| compound | space group | system | theory | remark | heat of solution from its element [eV] |
|---|---|---|---|---|---|
| W5Si3 | I4/mcm, no. 140 | dilute-limit S incorporation | r2SCAN meta-GGA | it replaces W; with a chemical potential of 0.0 eV for the replaced atom | 1.51 |